Formula	Space group	System	Method	Mean bond length at the V site for 16-fold coordination [Å]
Ti2TaVMo2	Pmma	2:2 superlattice	DFT (PBEsol)	3.036